Calculated properties

[PBEsol+D3(BJ)] AlGaAsSb(11-20) (#160), 10.5 Å thick film: electron affinity χ = 4.37 eV
[DFT-LDA] 2H-tungsten ditelluride, two-dimensional crystal, 3 monolayers: electron affinity χ = 3.96 eV
[PBE+D3(BJ)] GeCr2SiTe6 (R3), sheet, 2 layers: electron affinity χ = 4.58 eV
[HSE06@PBE] α-lithium aluminate(11-20), 8.4 Å thick film: electron affinity χ = 1.96 eV